PBEsol gives ordered LaMg1.5Cd2.5 [No. 38] an average distance from Mg to its 5 nearest neighbors of 2.793 angstrom.